Hf2Co3Si (P63/mmc)
functional: r2SCAN meta-GGA
E_form: -0.5 eV/atom

potassium indium bismuth oxide (K₂InBiO) (P2₁/m)
functional: r2SCAN+rVV10
E_form: -1.0 eV/atom